L12 TiPt<sub>3</sub> [Pm-3m, No. 221], point defect Ge<sub>Pt</sub>, 1 in every 24 substituted; DFT (r2SCAN); substitution energy: 2.14 eV
orthorhombic Ag<sub>2</sub>HgSnSe<sub>2</sub>Te<sub>2</sub> [Fmm2, No. 42], point defect Cd<sub>Hg</sub>, 1 in every 4 substituted; DFT-PBEsol; substitution energy: -0.55 eV
cubic SiN<sub>2</sub> [Pa-3, No. 205], point defect Ge<sub>Si</sub>, 1 in every 8 substituted; DFT (LDA) (remark: doubtful: it includes the strain energy of another functional's geometry); substitution energy: 2.54 eV
tetragonal HgZnSe<sub>2</sub> [P-4m2, No. 115], point defect Al<sub>Zn</sub>, 1 in every 8 substituted; DFT (LDA) (remark: doubtful: it includes the strain energy of another functional's geometry); substitution energy: -0.14 eV
tetragonal Ca<sub>2</sub>AlO<sub>4</sub> [I4/mmm, No. 139], point defect Cd<sub>Al</sub>, 1 in every 5 substituted; SevenNet-l3i5 (machine-learned potential); substitution energy: 7.58 eV
trigonal In<sub>2</sub>GaAlAs<sub>4</sub> [P3m1, No. 156], point defect Mg<sub>In</sub> (site 1 of 2), 1 in every 8 substituted; PET-OMAD-S (machine-learned potential); substitution energy: -0.15 eV
monoclinic Y<sub>6</sub>RhZn [C2/m, No. 12], point defect Ga<sub>Zn</sub>, 1 in every 4 substituted; hybrid DFT (HSE06); substitution energy: -0.54 eV
4H-niobium diselenide, point defect Na<sub>Nb</sub> (site 1 of 3), 1 in every 16 substituted; PET-MAD-S 1.6 (machine-learned potential) (remark: doubtful: it includes the strain energy of another functional's geometry); substitution energy: 3.10 eV
A15 Ta<sub>3</sub>Au, point defect Ir<sub>Au</sub>, 1 in every 8 substituted; DFT (r2SCAN); substitution energy: -1.91 eV
monoclinic PtPd<sub>2</sub>Au [C2/m, No. 12], point defect Ag<sub>Au</sub>, 1 in every 9 substituted; DFT (r2SCAN); substitution energy: -0.10 eV
β-indium monoselenide, point defect Te<sub>Se</sub>, 1 in every 16 substituted; HSE06+D3(BJ) (remark: doubtful: it includes the strain energy of another functional's geometry); substitution energy: 0.57 eV
ZnN6 [P1], Al substituting for Zn, 1 in 4; vdW-DF-cx (remark: doubtful: it includes the strain energy of another functional's geometry); substitution energy: -0.79 eV
monoclinic AgZn<sub>2</sub>GaSe<sub>4</sub> [Pm, No. 6], point defect P<sub>Se</sub> (next to 1 Ga and 3 Zn), 1 in every 16 substituted; r²SCAN+SOC (remark: doubtful: it includes the strain energy of another functional's geometry); substitution energy: 1.04 eV
orthorhombic Ni<sub>5</sub>CuGe<sub>2</sub> [Pbam, No. 55], point defect Al<sub>Ge</sub>, 1 in every 8 substituted; r²SCAN+SOC (remark: doubtful: it includes the strain energy of another functional's geometry); substitution energy: -0.96 eV
tetragonal W<sub>2</sub>B (ditungsten boride) [I4/mcm, No. 140], point defect Zn<sub>W</sub>, 1 in every 16 substituted; DFT (r2SCAN); substitution energy: 1.41 eV
monoclinic Sc<sub>4</sub>AsSbBi<sub>2</sub> [P2/m, No. 10], point defect Te<sub>Sb</sub>, 1 in every 4 substituted; SevenNet-0 (machine-learned potential); substitution energy: -0.87 eV
tetragonal RbCo<sub>2</sub>Se<sub>2</sub> [I4/mmm, No. 139], point defect S<sub>Se</sub>, 1 in every 10 substituted; PET-OMat-S (machine-learned potential); substitution energy: -0.38 eV
Ruddlesden-Popper Ba<sub>2</sub>ZrO<sub>4</sub> [I4/mmm, No. 139], point defect Pt<sub>Zr</sub>, 1 in every 5 substituted; DFT-PBEsol; substitution energy: 8.16 eV
tetragonal Hf<sub>4</sub>NiSn [P4/mcc, No. 124], point defect Bi<sub>Sn</sub>, 1 in every 4 substituted; hybrid DFT (HSE06); substitution energy: 0.61 eV
hexagonal TaCrGaC [P-6m2, No. 187], point defect Zr<sub>Ta</sub>, 1 in every 8 substituted; SevenNet-0 (machine-learned potential); substitution energy: -0.11 eV
trigonal HfZr<sub>3</sub>Al<sub>2</sub>C<sub>2</sub> [P3m1, No. 156], point defect N<sub>C</sub> (next to 6 Zr), 1 in every 8 substituted; BEEF-vdW (remark: doubtful: it includes the strain energy of another functional's geometry); substitution energy: -1.72 eV
tetragonal Ru<sub>2</sub>Ge<sub>3</sub> [P-4c2, No. 116], point defect Ti<sub>Ru</sub> (site 1 of 3), 1 in every 16 substituted; r²SCAN+D3(BJ)-ATM (remark: doubtful: it includes the strain energy of another functional's geometry); substitution energy: 1.36 eV
LiLa2AuO2Te2 [P-4m2], N substituting for O (site 2 of 2), 1 in 8; DFT (r2SCAN); substitution energy: 4.53 eV
tetragonal CsAuH<sub>3</sub> [I4/mmm, No. 139], point defect Ba<sub>Cs</sub>, 1 in every 6 substituted; DFT (r2SCAN); substitution energy: -0.12 eV